We ran optB86b-vdW on the 2D heterojunction of monolayer HfSe$_2$ and polar α-In$_2$Se$_3$-structured monolayer Al$_2$Se$_3$ (1×1 on 1×1 supercell, polar layer strained to match, polarization pointing away from HfSe$_2$, which sits on the sixfold-coordinated side) (remark: not checked against measurements) and found that its VBM relative to the vacuum level above is -5.633 eV and its conduction band minimum relative to the top vacuum level is -5.175 eV.
We ran rev-vdW-DF2 on a bilayer of MoSiGeN4 (N-Si-N-Mo-N-Ge-N from the bottom) in AbBcBbA CaAbAaC stacking (stacking listed bottom to top, anions in uppercase) (remark: not checked against measurements) and found that its VBM relative to the vacuum level above is -5.947 eV and its conduction band minimum relative to the top vacuum level is -5.262 eV.
When 2D α-In$_2$Se$_3$-like AlGaSeTe$_2$ with the bottom-to-top atomic sequence Te-Al-Se-Ga-Te (reversed form, fourfold metal above, in the cell of the polar form with fourfold metal below) is calculated with GGA-PBEsol (remark: not checked against measurements; the polar form is unstable), the VBM relative to the vacuum level above is -4.292 eV and the conduction band minimum relative to the top vacuum level is -3.582 eV.
When AP-AlS/PtS$_2$ with GaSe-type AlS above PtS$_2$, AbC AccA stacking (bottom-up stacking notation, uppercase anions, strained into a commensurate 1×1 cell) is calculated with rev-vdW-DF2 (remark: not checked against measurements), the VBM relative to the vacuum level above is -6.018 eV and the conduction band minimum relative to the top vacuum level is -4.533 eV.
We ran PBEsol with spin-orbit coupling on an α-In$_2$Se$_3$-type monolayer of AlInTe$_3$ (Te-Al-Te-In-Te from the bottom) (reversed form, fourfold metal above, in the cell of the polar form with fourfold metal below) (remark: not checked against measurements) and found that its valence-band maximum (VBM) aligned to the vacuum above the slab (at a fraction 0.32 of the Γ→M line) is -4.643 eV and its conduction band edge position E$_c$ relative to the upper vacuum level, at 0.95 of the way from the zone center to M is -3.756 eV.
We ran rev-vdW-DF2 with spin-orbit coupling on a parallel bilayer of CdI2-type ZnI2 in AbC BcA stacking (sites lettered from the bottom, anions in capitals) (remark: not checked against measurements) and found that its absolute Γ-point VBM position (referenced to the vacuum above) is -5.870 eV, its share of the VBM partial charge density in layer 1 from the bottom is 50 %, its share of the VBM partial charge density in layer 2 from the bottom is 50 %, its M-point conduction-band minimum (CBM) measured from the upper-surface vacuum level is -4.449 eV, its CBM weight on layer 1 from the bottom is 50 % and its CBM weight on layer 2 from the bottom is 50 %.
We ran r2SCAN+rVV10 on a parallel-oriented AlSe-on-HfSe$_2$ heterobilayer (GaSe-type AlSe), AbC-AbbA (bottom-up stacking notation, uppercase anions, strained into a commensurate 1×1 cell) (remark: not checked against measurements) and found that its absolute Γ-point VBM position (referenced to the vacuum above) is -5.817 eV, its share of the VBM partial charge density in layer 1 from the bottom is 100 %, its share of the VBM partial charge density in layer 2 from the bottom is 0.00 %, its M-point conduction-band minimum (CBM) measured from the upper-surface vacuum level is -4.899 eV, its CBM weight on layer 1 from the bottom is 99 % and its CBM weight on layer 2 from the bottom is 1 %.
We ran r2SCAN+rVV10 on an antiparallel two-layer stack with the lower GaSe layer on AbbA sites and the upper MgBr$_2$ layer on CbA sites (bottom-up stacking notation, uppercase anions, strained into a commensurate 1×1 cell) (remark: not checked against measurements) and found that its E$_{VBM}$ − E$_{vac}$ (top-side vacuum, k at 0.21 of Γ→K) is -5.884 eV, its share of the VBM partial charge density in layer 1 from the bottom is 97 %, its share of the VBM partial charge density in layer 2 from the bottom is 3 %, its CBM at Γ vs. vacuum (top surface) is -3.532 eV, its CBM weight on layer 1 from the bottom is 98 % and its CBM weight on layer 2 from the bottom is 2 %.
We ran r2SCAN+rVV10 on a two-dimensional SiTe monolayer with the SnS-type lattice (after relaxation of an initially polar structure) (remark: not checked against measurements; another form is lower than the polar one) and found that its valence band maximum relative to the vacuum above, at 0.74 of the way from Γ to X is -3.721 eV and its energy of the conduction band bottom at 0.80 of the Γ-to-Y line with the top-side vacuum level set to zero is -3.322 eV.
We ran HSE06 on r2SCAN+rVV10 geometries on a bilayer of GaSe-type GaInS2 (S-In-Ga-S from the bottom) on SnSe2 in AbC BaaB stacking (bottom-up stacking notation, uppercase anions, strained into a commensurate 1×1 cell) (remark: not checked against measurements) and found that its valence-band maximum (VBM) aligned to the vacuum above the slab (at a fraction 0.22 of the Γ→M line) is -6.058 eV, its share of the VBM partial charge density in layer 1 from the bottom is 100 %, its share of the VBM partial charge density in layer 2 from the bottom is 0.00 %, its M-point conduction-band minimum (CBM) measured from the upper-surface vacuum level is -4.688 eV, its CBM weight on layer 1 from the bottom is 98 % and its CBM weight on layer 2 from the bottom is 2 %.
We ran HSE06 on r2SCAN+rVV10 geometries on an SnS-type monolayer of SnSiS2 (Si and S above, Sn and S below) (relaxed from a polar start) (remark: not checked against measurements; another form is lower than the polar one) and found that its absolute Γ-point VBM position (referenced to the vacuum above) is -6.100 eV and its CBM energy at the Y point referenced to the top-surface vacuum level is -4.551 eV.
We ran r2SCAN+rVV10 on a bilayer of GaSe-type GaInTe2 (Te-In-Ga-Te from the bottom) on GaSe-type GaInTe2 (Te-Ga-In-Te from the bottom) in AbbA BccB stacking (sites lettered from the bottom, anions in capitals) (remark: not checked against measurements) and found that its E$_{VBM}$ − E$_{vac}$ (top-side vacuum, k at 0.15 of Γ→K) is -5.205 eV, its share of the VBM partial charge density in layer 1 from the bottom is 48 %, its share of the VBM partial charge density in layer 2 from the bottom is 52 %, its M-point conduction-band minimum (CBM) measured from the upper-surface vacuum level is -3.936 eV, its CBM weight on layer 1 from the bottom is 63 % and its CBM weight on layer 2 from the bottom is 37 %.
When a parallel bilayer of CdI2-type ZnCl2 in AbC AbC stacking (sites lettered from the bottom, anions in capitals) is calculated with optB86b-vdW (remark: not checked against measurements), the VBM relative to the vacuum level above is -7.894 eV and the conduction band minimum relative to the top vacuum level is -3.555 eV.
When a bilayer of GaSe-type GaInS2 (S-Ga-In-S from the bottom) in AbbA CaaC stacking (stacking listed bottom to top, anions in uppercase) is calculated with r2SCAN+rVV10 (remark: not checked against measurements), the E$_{VBM}$ − E$_{vac}$ (top-side vacuum, k at 0.21 of Γ→K) is -6.671 eV, the share of the VBM partial charge density in layer 1 from the bottom is 24 %, the share of the VBM partial charge density in layer 2 from the bottom is 76 %, the CBM at Γ vs. vacuum (top surface) is -4.809 eV, the CBM weight on layer 1 from the bottom is 85 % and the CBM weight on layer 2 from the bottom is 15 %.
When monolayer MgBr$_2$ on monolayer ZrSe$_2$ in antiparallel AbC AcB stacking (bottom-up stacking notation, uppercase anions, strained into a commensurate 1×1 cell) is calculated with HSE06 on r2SCAN+rVV10 geometries (remark: not checked against measurements), the absolute Γ-point VBM position (referenced to the vacuum above) is -6.132 eV, the share of the VBM partial charge density in layer 1 from the bottom is 100 %, the share of the VBM partial charge density in layer 2 from the bottom is 0.00 %, the M-point conduction-band minimum (CBM) measured from the upper-surface vacuum level is -4.896 eV, the CBM weight on layer 1 from the bottom is 100 % and the CBM weight on layer 2 from the bottom is 0.00 %.
When a bilayer of GaSe-type Ga2SSe (Se-Ga-Ga-S from the bottom) on ZrS2 in AbC AccA stacking (sites lettered from the bottom, anions in capitals, strained to a common lattice) is calculated with rev-vdW-DF2 (remark: not checked against measurements), the VBM relative to the vacuum level above is -6.253 eV and the conduction band minimum relative to the top vacuum level is -5.641 eV.
We ran HSE06 on r2SCAN+rVV10 geometries on a bilayer of PtSSe (S-Pt-Se from the bottom) in AbC BaC stacking (stacking listed bottom to top, anions in uppercase) (remark: not checked against measurements) and found that its E$_{VBM}$ − E$_{vac}$ (top-side vacuum, k at 0.23 of Γ→K) is -5.367 eV, its share of the VBM partial charge density in layer 1 from the bottom is 55 %, its share of the VBM partial charge density in layer 2 from the bottom is 45 %, its conduction band edge position E$_c$ relative to the upper vacuum level, at 0.50 of the way from the zone center to M is -3.930 eV, its CBM weight on layer 1 from the bottom is 20 % and its CBM weight on layer 2 from the bottom is 80 %.
When a bilayer of GaSe-type GaInSe2 (Se-Ga-In-Se from the bottom) in AbbA BccB stacking (stacking listed bottom to top, anions in uppercase) is calculated with rev-vdW-DF2 (remark: not checked against measurements), the VBM relative to the vacuum level above is -5.954 eV and the conduction band minimum relative to the top vacuum level is -5.030 eV.
We ran HSE06 on r2SCAN+rVV10 geometries on parallel (P) GaSe-type InS on SnSe$_2$, stacked AbC BccB from bottom to top (bottom-up stacking notation, uppercase anions, strained into a commensurate 1×1 cell) (remark: not checked against measurements) and found that its valence-band maximum (VBM) aligned to the vacuum above the slab (at a fraction 0.25 of the Γ→M line) is -6.604 eV, its share of the VBM partial charge density in layer 1 from the bottom is 100 %, its share of the VBM partial charge density in layer 2 from the bottom is 0.00 %, its M-point conduction-band minimum (CBM) measured from the upper-surface vacuum level is -5.125 eV, its CBM weight on layer 1 from the bottom is 98 % and its CBM weight on layer 2 from the bottom is 2 %.
When an antiparallel bilayer of CdCl2 on ZrSe2 in AbC AcB stacking (sites lettered from the bottom, anions in capitals, strained to a common lattice) is calculated with rev-vdW-DF2 (remark: not checked against measurements), the VBM relative to the vacuum level above is -5.738 eV and the conduction band minimum relative to the top vacuum level is -5.256 eV.
When a 5-layer stack of InSe in AbbA BccB CaaC BccB CaaC stacking (sites lettered from the bottom, anions in capitals) is calculated with optB86b-vdW (remark: not checked against measurements), the VBM relative to the vacuum level above is -5.565 eV and the conduction band minimum relative to the top vacuum level is -4.971 eV.
When a parallel bilayer of H-WTe2 in AbA BcB stacking (sites lettered from the bottom, anions in capitals) is calculated with r2SCAN+rVV10 (remark: not checked against measurements), the VBM at K relative to the vacuum level above is -4.880 eV, the share of the VBM partial charge density in layer 1 from the bottom is 1 %, the share of the VBM partial charge density in layer 2 from the bottom is 99 %, the CBM energy at the K point referenced to the top-surface vacuum level is -3.759 eV, the CBM weight on layer 1 from the bottom is 100 % and the CBM weight on layer 2 from the bottom is 0.00 %.
We ran optB86b-vdW on a 180°-rotated stack of CdI$_2$-type monolayer ZnBr$_2$ on monolayer ZrSe$_2$ with AbC AcB registry (bottom-up stacking notation, uppercase anions, strained into a commensurate 1×1 cell) (remark: not checked against measurements) and found that its VBM relative to the vacuum level above is -5.542 eV and its conduction band minimum relative to the top vacuum level is -5.173 eV.
When a 6-layer stack of BN in Ab Bc Ca Ab Bc Ab stacking (stacking listed bottom to top, anions in uppercase) is calculated with rev-vdW-DF2 (remark: not checked against measurements), the VBM relative to the vacuum level above is -5.613 eV and the conduction band minimum relative to the top vacuum level is -1.779 eV.
We ran r2SCAN+rVV10 on a bilayer of GaSe-type GaInS2 (S-Ga-In-S from the bottom) on GaSe in AbbA CaaC stacking (sites lettered from the bottom, anions in capitals, strained to a common lattice) (remark: not checked against measurements) and found that its E$_{VBM}$ − E$_{vac}$ (top-side vacuum, k at 0.14 of Γ→K) is -6.288 eV, its share of the VBM partial charge density in layer 1 from the bottom is 70 %, its share of the VBM partial charge density in layer 2 from the bottom is 30 %, its CBM at Γ vs. vacuum (top surface) is -4.480 eV, its CBM weight on layer 1 from the bottom is 10 % and its CBM weight on layer 2 from the bottom is 90 %.
We ran rev-vdW-DF2 with spin-orbit coupling on bilayer WSSe with the Se–Se interface (S–W–Se/Se–W–S) and AbA BcB stacking (compressed along the stacking direction at 2 GPa, stacking written bottom first, anions in caps) (remark: not checked against measurements) and found that its absolute Γ-point VBM position (referenced to the vacuum above) is -5.788 eV, its share of the VBM partial charge density in layer 1 from the bottom is 44 %, its share of the VBM partial charge density in layer 2 from the bottom is 56 %, its energy of the conduction band bottom at 0.55 of the Γ-to-K line with the top-side vacuum level set to zero is -4.580 eV, its CBM weight on layer 1 from the bottom is 62 % and its CBM weight on layer 2 from the bottom is 38 %.
We ran r2SCAN+rVV10 on a parallel bilayer of GaSe-type AlSe on GaSe in AbbA CaaC stacking (sites lettered from the bottom, anions in capitals, strained to a common lattice) (remark: not checked against measurements) and found that its E$_{VBM}$ − E$_{vac}$ (top-side vacuum, k at 0.18 of Γ→K) is -5.753 eV, its share of the VBM partial charge density in layer 1 from the bottom is 60 %, its share of the VBM partial charge density in layer 2 from the bottom is 40 %, its M-point conduction-band minimum (CBM) measured from the upper-surface vacuum level is -3.850 eV, its CBM weight on layer 1 from the bottom is 21 % and its CBM weight on layer 2 from the bottom is 79 %.
We ran r²SCAN on NbOI$_2$-structured NbOI$_2$ in the monolayer limit (+4% uniaxial strain along the metal-oxygen chain axis, other axis clamped, relaxed from a polar start) (remark: not checked against measurements) and found that its VBM relative to the vacuum level above is -5.528 eV and its conduction band minimum relative to the top vacuum level is -4.058 eV.
We ran rev-vdW-DF2 with spin-orbit coupling on a bilayer of GaSe-type GaInSe2 (Se-In-Ga-Se from the bottom) on ZrSe2 in AbC AbbA stacking (bottom-up stacking notation, uppercase anions, strained into a commensurate 1×1 cell) (remark: not checked against measurements) and found that its absolute Γ-point VBM position (referenced to the vacuum above) is -5.456 eV, its share of the VBM partial charge density in layer 1 from the bottom is 94 %, its share of the VBM partial charge density in layer 2 from the bottom is 6 %, its M-point conduction-band minimum (CBM) measured from the upper-surface vacuum level is -5.016 eV, its CBM weight on layer 1 from the bottom is 98 % and its CBM weight on layer 2 from the bottom is 2 %.
We ran optB86b-vdW on a bilayer of α-In2Se3-type Al2Te3 (fourfold side down) in AbBcA BcCaB stacking (sites lettered from the bottom, anions in capitals) (remark: not checked against measurements; rough, as the gap is nearly or fully closed) and found that its VBM relative to the vacuum level above is -5.667 eV and its conduction band minimum relative to the top vacuum level is -5.633 eV.
We ran r2SCAN+rVV10 on a bilayer heterojunction with a GaSe top layer and a polar CuBiP$_2$Se$_6$ bottom layer (GaSe on the polar layer's Cu-bearing face, √3×√3 on 1×1 cells twisted by 30°, polar layer strained to fit with its dipole pointing at the interface) (remark: not checked against measurements) and found that its valence band maximum relative to the vacuum above (at 0.50 of the way from Γ to M in the supercell's folded zone) is -5.670 eV, its share of the VBM partial charge density in layer 1 from the bottom is 92 %, its share of the VBM partial charge density in layer 2 from the bottom is 8 %, its CBM at Γ of the folded supercell Brillouin zone, referenced to the top vacuum level is -3.980 eV, its CBM weight on layer 1 from the bottom is 86 % and its CBM weight on layer 2 from the bottom is 14 %.
When few-layer WSe$_2$ (N = 6) with AbA BcB CaC BcB CaC AbA stacking (stacking listed bottom to top, anions in uppercase) is calculated with HSE06 on r2SCAN+rVV10 geometries (remark: not checked against measurements), the absolute Γ-point VBM position (referenced to the vacuum above) is -5.291 eV, the share of the VBM partial charge density in layer 1 from the bottom is 2 %, the share of the VBM partial charge density in layer 2 from the bottom is 11 %, the share of the VBM partial charge density in layer 3 from the bottom is 27 %, the share of the VBM partial charge density in layer 4 from the bottom is 30 % and the share of the VBM partial charge density in layer 5 from the bottom is 24 %.